First-principles data

formula, system, method, remark, result
a free-standing (011) film of 4 cation layers cut from polar orthorhombic (Pca21) ZrO2, "polar axis c, with 1 × (F⁻ added on the positive face and O replaced by F on the negative face) per 38 Å² cell", one-shot HSE06 on r2SCAN+rVV10 orbitals and geometries, not checked against measurements, "surface energy (mean of both faces, relative to the crystal and free HF and H2O at 0 K) 0.73 J/m2; energy relative to the bulk monoclinic (P21/c) phase and free HF and H2O at 0 K 491.0 meV per cation; energy of the crystal that it was cut from relative to the bulk monoclinic (P21/c) phase 62.4 meV per cation"
a free-standing (-101) film of 8 cation layers cut from monoclinic (P21/c) HfO2, "at +1.5% biaxial strain, bare", PBEsol on r2SCAN+rVV10 geometries, not checked against measurements, "surface energy (mean of both faces, relative to the equally strained crystal) 1.42 J/m2; energy relative to the bulk monoclinic (P21/c) phase without strain 414.7 meV per cation; energy of the equally strained crystal that it was cut from relative to the bulk monoclinic (P21/c) phase without strain 20.1 meV per cation; magnitude of the difference between its faces' vacuum levels 0.00 eV"
free-standing wurtzite (P6_3mc) ZnO(10-10) slab with 6 cation layers, "2×1 in-plane cell, uptake of 3 H2O per face per 34 Å²", r2SCAN on r2SCAN+rVV10 geometries, the same calculation in r2SCAN+rVV10 missed its lab check, "surface energy (mean of both faces, relative to the crystal and free H2O at 0 K) -0.51 J/m2; energy change from the bare film (per H2O taken up, negative if favorable) -1.137 eV"
vacuum-separated Hf0.5Zr0.5O2 (001) slab containing 6 cation planes and constructed from the antipolar orthorhombic structure (space group Pbca), "indices based on a 10.0 × 5.2 × 5.1 Å unit cell, layered Hf/Zr ordering, bare surfaces", LDA on r2SCAN+rVV10 geometries, not checked against measurements, surface energy (mean of both faces) 2.02 J/m2; energy relative to the bulk monoclinic (P21/c) phase 578.8 meV per cation; energy of the crystal that it was cut from relative to the bulk monoclinic (P21/c) phase 27.2 meV per cation; magnitude of the difference between its faces' vacuum levels 0.00 eV
4-cation-layer rutile (P42/mnm) TiO2(110) slab in vacuum, pristine surface, r2SCAN on r2SCAN+rVV10 geometries, not checked against measurements, surface energy (mean of both faces) 0.60 J/m2; magnitude of the difference between its faces' vacuum levels 0.00 eV